Computed values

K2Cs2H3Br (Pmmm, no. 47); DFT-PBEsol; computed band gap 2.53 eV